## Ti$_4$TaFe (space group C2/m)
r²SCAN results
mean spins with what they induce (Fe): 0.47 μB

## Cr$_3$Ga (space group Pm$\bar{3}$n)
r²SCAN results
remark: With all its spins parallel, the crystal lies 204 meV per spin above this order in r2SCAN, which is far less than in the model. So its spins don't follow the model, and none of these values can be relied on
mean spins with what they induce (Cr): 3.18 μB

## vanadium(IV) oxide(M1) (space group P2$_1$/c)
r2SCAN+U results
mean spins with what they induce (V): 1 μB

## KPbMnCl$_5$ (space group C2/c)
r2SCAN+U+rVV10 results
mean spins with what they induce (Mn): 5 μB

## TiFeP (space group P$\bar{6}$2m)
r²SCAN results
mean spins with what they induce (Fe): 1.7 μB

## Sr$_2$MnHfSe$_5$ (space group Cmc2$_1$)
r²SCAN results
mean spins with what they induce (Mn): 4.92 μB

## CaCr(PO$_4$)$_2$ (space group C2/m)
r2SCAN+U results
mean spins with what they induce (Cr): 2 μB

## perovskite YTiO3 (space group Pnma)
r2SCAN+U results
mean spins with what they induce (Ti): 1 μB

## Ta$_2$Ni$_3$Ge (space group P6$_3$/mmc)
r²SCAN results
mean spins with what they induce (Ta): 0.67 μB
mean spins with what they induce (Ni): 0.55 μB

## FrCoCl3 (space group P63/mmc)
r2SCAN+U+rVV10 results
mean spins with what they induce (Co): 3 μB

## FeTi$_2$O$_2$(PO$_4$)$_2$ (space group P2$_1$/c)
r2SCAN+U results
mean spins with what they induce (Fe): 4 μB

## Co$_2$ZrSi (space group Cmcm)
r²SCAN results
mean spins with what they induce (Co): 1.06 μB